hafnia [Pca2<sub>1</sub>], Mg<sub>Hf</sub>-Ta<sub>Hf</sub> pair, charge -2, spin 1/2, about C1 symmetry, nucleus: O with 3 Hf at 2.11 to 2.20 Å and 1 Ta at 2.24 Å, 2.24 Å from the atom with the most spin by r²SCAN on HSE06 geometries (remark: the electron may be partly the host's own) -> ¹⁷O quadrupolar coupling constant C<sub>Q</sub> -0.87 MHz, site spin magnetisation (Voronoi-cell integration) 0.042 electrons
diamond cubic Si [Fd-3m], Ge on Si's site next to interstitial Cu, charge 0, spin 1/2, about C2v symmetry, nucleus: Si with 4 Si at 2.36 Å, 4.71 Å from the atom with the most spin, mean of 2 alike by DD-PBE0 on HSE06 geometries (remark: probably depends on the cell's size) -> site spin magnetisation (Voronoi-cell integration) 0.004 electrons
diffusive transport of tin along the Cu(111)/TiN(111) coincidence interface (TiN terminated by Ti), 4:3 heterointerface supercell, azimuthal angle 30°, misfit strain of -2.4% and -2.4% accommodated in TiN by RPBE (remark: the same calculation in r2SCAN missed its lab check; an idealized interface) -> energy penalty for substitutional occupancy by Sn relative to its most stable state there 0.00 eV, relative energy of the substitutional Sn–vacancy pair on Cu sites, referenced to the most stable Sn state there 0.42 eV
WSe<sub>2</sub> monolayer, one impact of a neutral 5 eV H atom, incident along the normal, aimed at a point 0.1 Å from the highest W atom, on a line that passes 1.84 Å from Se at the top and 1.87 Å from Se at the top, slab at 0 K, at the moment of the greatest force on the projectile by RPBE on r²SCAN geometries (remark: not checked against measurements; one trajectory, not a mean) -> E<sub>pot</sub> relative to the resting slab plus the isolated projectile 5.24 eV
amorphous Ga-Zn oxide (Ga:Zn = 5:1), O atom (neighbours Ga at 1.88 Å (which has 5 O), Ga at 1.93 Å (4 O), Ga at 1.94 Å (4 O); 2.35 Å from the defect) at interstitial H (charge -1; as H on metal; nearest metals Ga at 1.7 Å, Ga at 1.9 Å, Ga at 2.7 Å, Ga at 3.3 Å and Ga at 3.4 Å) by LAK ΔSCF on r²SCAN geometries (remark: not checked against measurements; a learned potential made the glass; usually not the lowest form at this charge; without the cell's charged background, about 0.2 eV higher per unit of positive charge) -> O 1s core-level binding energy shift relative to the O average in the defect-free film -0.34 eV
amorphous oxide of In and Ga in the atomic ratio 2:1, O atom (bonded to 3 In and 1 Ga; 2.55 Å from the defect) at an O vacancy holding one H (charge -1; as H on metal; the missing O was bonded to 2 In and 1 Ga; nearest metals Ga at 1.9 Å, In at 2.2 Å, In at 2.3 Å, In at 3.0 Å and In at 3.6 Å) by DFT (r2SCAN) (remark: such values missed their lab check; a learned potential made the glass; it may ionize in a larger cell; metals trap two of the electrons, and in HSE06 such forms are almost never as stable as charge +1; includes a lasting rearrangement of the glass) -> ¹⁷O QCC (C_Q) 1.69 MHz, quadrupolar asymmetry 0.65
monoclinic zirconium dioxide [P2<sub>1</sub>/c], Si<sub>Zr</sub>-Sr<sub>Zr</sub> pair, charge -1, spin 1/2, about C1 symmetry, nucleus: Sr with 8 O at 2.27 to 3.05 Å, part of the defect, 4.59 Å from the atom with the most spin by hybrid DFT (HSE06) (remark: this charge is never the stable one; the isotropic part lacks core polarization) -> a<sub>iso</sub>(⁸⁷Sr) -2.99 MHz, dipolar hyperfine coupling constant T of ⁸⁷Sr (A∥ = a<sub>iso</sub> + 2T) -1.36 MHz
Se-doped InN (P63mc, 2.78% of N sites substituted, 8.9×10²⁰ cm⁻³), periodic charge-neutral doping, pristine r2SCAN lattice constants, SOC not included by TASK on r²SCAN geometries (remark: not checked against measurements) -> Fermi level position above the CBM (pristine host, same electron density, compensating jellium) 1.546 eV
pristine α-Al<sub>2</sub>O<sub>3</sub>(1-102), O atom (bonded to H and C, and to Al of the surface; donating an H bond to O) of intact adsorbed EtOH, θ = 0.82 nm⁻² by r²SCAN+rVV10 -> r(O-H) 1.03 Å, r(O-C) 1.44 Å, interatomic distance of the O-Al bond (adsorbate to substrate) 1.91 Å, H···O distance of the donated hydrogen bond 1.59 Å, height relative to the topmost heavy atom of the surface before adsorption 1.4 Å
reaction Ir(acac)(CO)<sub>2</sub>* → Ir(CH<sub>3</sub>C(O)CC(CH<sub>3</sub>)O)(CO)<sub>2</sub>* + H* on Ir(211) precovered with 7.7 O per nm², 1.82 nm² cell, acac: acetylacetonate by rev-vdW-DF2 (remark: this method missed its lab check on clean surfaces' barriers) -> E<sub>TS</sub> − E(gas-phase reactant) -0.16 eV, transition-state energy relative to that on the clean surface, both referenced to the gas phase 3.15 eV
amorphous oxide of In and Ga in the atomic ratio 1:2, O atom (bonded to 3 Ga; 2.69 Å from the defect) at an O vacancy holding one H (charge -1; as H on metal; the missing O was bonded to 3 Ga; nearest metals Ga at 1.6 Å, In at 2.2 Å, Ga at 2.3 Å, Ga at 2.9 Å and Ga at 3.4 Å) by LAK on r²SCAN geometries (remark: such values missed their lab check; a learned potential made the glass; metals trap two of the electrons, and in HSE06 such forms are almost never as stable as charge +1) -> ¹⁷O QCC (C_Q) 4.86 MHz
wet-etch step in which water, helped by H<sub>3</sub>PO<sub>4</sub>, breaks the Si-Si bond of Si(OH)<sub>2</sub>-Si on an edge of a ten-atom silicon cluster terminated by H (cluster model of the (100) Si face), 3 additional explicit H₂O, etchant at 1 mol L⁻¹, associative reaction path by PBE0-D3(BJ)/SMD//B3LYP-D4 (remark: this method missed its lab check) -> overall free-energy barrier ΔG‡ (25 °C, largest climb from the reactants or any earlier minimum) 79.8 kJ/mol, log10 of the reaction rate per bond in 1/s from the Eyring equation at 25 °C with 1 M etchant -1.2
amorphous oxide with a metal composition of In:Ga:Zn = 3:2:1, O atom (neighbours In at 2.06 Å (which has 6 O), In at 2.12 Å (5 O), In at 2.13 Å (6 O), In at 2.18 Å (6 O)), pristine structure from quench run 1, 1 eV line broadening, absolute energy scale set by the measured peak of ZnO by r²SCAN with a full core hole (remark: not checked against measurements; a learned potential made the glass) -> maximum cross-section σ<sub>max</sub> of the 1st of 3 O K-edge absorption peaks 0.58 Mb, O K-edge absorption cross section at the 2nd of 3 peaks 1.11 Mb, O K-edge absorption cross section at the 3rd of 3 peaks 0.88 Mb
reaction Ir(cyclo[CCHCHCHCH])* → Ir* + cyclo[CCHCHCHCH]* on Si-terminated IrSi(011) (axes b < a < c) precovered with 15.3 Si per nm², simulation cell of 1.57 nm² in the surface plane by harmonic transition-state theory on RPBE//rev-vdW-DF2 (remark: an adsorbed state may be short-lived; the saddle has no imaginary mode on a rigid slab; the layer is metastable) -> decadic logarithm of the forward rate coefficient in s⁻¹ at 200 °C 1.0, decadic logarithm of the forward rate coefficient in s⁻¹ at 300 °C 3.1, decadic logarithm of the forward rate coefficient in s⁻¹ at 400 °C 4.6
an extra Ir atom in amorphous SiOₓ with x = 1.75, charge 0, mean over cells by DD-PBE0 on r²SCAN geometries (remark: not checked against measurements; the glass is a bond-switching model) -> migration barrier over 10 Å from the lowest-energy site 3.65 eV
GaAs(110), outermost Ga atoms each bonded to one OH, outermost As atoms each bonded to one H, reaction O-H* + WF6 → O-WF5* + HF (first ligand exchange), 1.35 nm² slab cell by r²SCAN+rVV10 (remark: not checked against measurements) -> reactant adsorption energy (negative if bound) -1.19 eV, energy of reaction between isolated reactants and isolated products -0.75 eV, E<sub>rxn</sub> with the gaseous product still adsorbed, relative to the separated reactants -1.51 eV, energy needed to release the adsorbed product into the gas phase 0.76 eV
polar orthorhombic (Pca21) HfO2 with La on 6.25% of the cation sites and compensating vacancies on 1.56% of the O sites, (001) film at -1% biaxial strain, one quasi-random Hf30La2O63 cell, uniform polarization reversal with the polar and spacer layers swapping roles by HSE06 on r²SCAN+rVV10 geometries -> calculated energy gap (at the transition state) 5.31 eV
wurtzite AlN(0001) capacitor with Ru(0001) electrodes under short-circuit boundary conditions, 8 cation planes thick, hcp Ru strained to fit the film, abrupt single-domain model, with 1/3 H added for each outermost cation at its top interface, polarized away from the top interface by r²SCAN+rVV10 (remark: the same calculation in HSE06 missed its lab check; sensitive to the k-mesh) -> φ<sub>Bn</sub> at the interface where P points from the electrode into the film 3.10 eV, electron injection barrier at the electrode to which the polarization points 3.20 eV, hole Schottky barrier height with polarization pointing away from the interface 1.83 eV, hole Schottky barrier height with polarization pointing toward the interface 1.73 eV
AlH3(N(CH3)3) adsorbed on Al/Ni-terminated NiAl(110) precovered with 2.1 PF3 per nm², 0.94 nm² cell by rev-vdW-DF2 -> net atoms-in-molecules (AIM) charge of the adsorbate 0.47 e, work-function difference between the surface with and without the adsorbate -1.47 eV, wavenumber of the stiffest harmonic adsorbate mode 3068 1/cm
amorphous In-Ga oxide (In:Ga = 1:1), O atom (bonded to 3 Ga at 1.84 to 1.94 Å), defect-free, quenched sample 5 by r²SCAN with semicore states (remark: such values missed their lab check; a learned potential made the glass) -> ¹⁷O QCC (C_Q) 5.91 MHz
otherwise H-saturated 4H-SiC(0001), reaction SiF4(g) → SiF3* + F* (dissociative adsorption) at two neighbouring top atoms (bare Si and bare Si), 0.98 nm² slab cell by HSE06-D3(BJ)//r²SCAN+rVV10 (remark: not checked against measurements; its electronic state is in doubt) -> reaction energy from separated reactants to product -3.12 eV
Zn<sub>2</sub>SiO<sub>4</sub> with an amorphous structure, reaction Zn-O + H2 → Zn-H + H-O of one molecule with one Zn-O bond, for one 3.4 Å bond chosen for a low-energy transition state, attacked Zn bonded to 3 O, leaving O bonded to 1 Si and 1 Zn at 107° and 120° to that bond by rev-vdW-DF2 on r²SCAN+rVV10 geometries (remark: the same calculation in r2SCAN+rVV10 missed its lab check on reaction energies; a learned potential made the glass; other bonds change too; the search is unsure in glasses with a metal; reducing the cations instead may be far more favourable; the attacked bond doesn't fully break; counted from a lower form of the glass) -> ΔE<sub>r</sub> with respect to the isolated gas molecule and the empty glass host (exothermic if < 0) -0.01 eV
the gas-phase protolysis Al(CH3)2Cl + CH3SH → Al(CH3S)(CH3)2 + HCl by collision-limit rate theory on PW6B95-D3(BJ)//ωB97X-D3(BJ) (remark: the same calculation in ωB97M-V missed its lab check on rates; no saddle was found, and the real rate may be far lower) -> log10 k<sub>∞</sub> at 100 °C (upper limit, k<sub>∞</sub> in cm³ molecule⁻¹ s⁻¹) -18.9, log10 k<sub>∞</sub> at 200 °C (upper limit, k<sub>∞</sub> in cm³ molecule⁻¹ s⁻¹) -17.1, log10 k<sub>∞</sub> at 300 °C (upper limit, k<sub>∞</sub> in cm³ molecule⁻¹ s⁻¹) -15.9, log10 k<sub>∞</sub> at 400 °C (upper limit, k<sub>∞</sub> in cm³ molecule⁻¹ s⁻¹) -15.0
interstitial F in a stack of monoclinic ZrO<sub>2</sub>(010) between TiN(001) electrodes with 5.5 extra O per nm², 2.4 Å into the electrode, measured from interface 1, 9.2×10¹³/cm² by hybrid DFT (HSE06) (remark: one site in one model; the defect moves or rebonds away from this site; not checked against measurements) -> E<sub>form</sub> (E<sub>F</sub> = electrode Fermi level, μ referenced to molecular F<sub>2</sub>) -0.47 eV